Formula	Space group	System	Functional	Result
tetragonal Mo<sub>2</sub>C	I4/mcm	-	SG4	electronic density of states near the Fermi level (within about 0.2 eV) 0.660 states/eV per atom
Ba2Ir3O8	C2/m	-1.2% biaxial strain in the (001) plane	MACE-MPA-0 (machine-learned potential)	V/N 15.5 Å3/atom